With r2SCAN+SOC, we obtain for Pt₂B (space group P6₃/mmc) a volume of 12.7 Å³ per atom.

Calculations on GaAuNi₂ (space group Fm3̄m) with MACE-MPA-0 (machine-learned potential) yield a volume of 13.5 Å³ per atom.